HSE06 gives a (100)-oriented surface of Ni5Zn2As (nickel zinc arsenide) (I4/mmm) (3.6 Å thick film) a density of states N(E) averaged over approximately EF ± 0.2 eV of 0.518 states/eV per atom.
HSE06 gives SrAuZn3 intermetallic (I4mm) a density of states N(E) averaged over approximately EF ± 0.2 eV of 0.449 states/eV per atom.
PBEsol predicts that a (10-10)-oriented surface of Zr2Ni4GaSb (zirconium nickel gallium antimonide) (P-3m1) (3.6 Å thick film) has a density of states N(E) averaged over approximately EF ± 0.2 eV of 0.886 states/eV per atom.
HSE06 gives a (100)-oriented surface of CaRhSb2 (calcium rhodium antimonide) (P4/nmm) (6.5 Å thick film) (remark: doubtful) a density of states N(E) averaged over approximately EF ± 0.2 eV of 0.465 states/eV per atom.
HSE06 predicts that a (100) slab of TiNb2Ga2 intermetallic (around 14 Å in thickness, indices relative to the ordered structure's axes, outermost Ga exchanged for In) has a density of states N(E) averaged over approximately EF ± 0.2 eV of 0.395 states/eV per atom, a spin polarization around the Fermi energy of 0.25 % and a maximum local spin moment of 0.892 μ_B.
PBEsol+SOC gives a (001)-oriented surface of PuPt intermetallic (Cmcm) (4.2 Å thick film) a density of states N(E) averaged over approximately EF ± 0.2 eV of 3.756 states/eV per atom, a maximum local spin moment of 4.812 μ_B and a largest single-atom μ_orb (magnitude) of 2.952 μ_B.
r2SCAN gives Ta2MoGa2 intermetallic (P4/mbm) a density of states N(E) averaged over approximately EF ± 0.2 eV of 0.270 states/eV per atom.
HISS gives a (110)-oriented surface of CaIn3Bi2 intermetallic (C2/c) (11.2 Å thick film) a density of states N(E) averaged over approximately EF ± 0.2 eV of 0.176 states/eV per atom.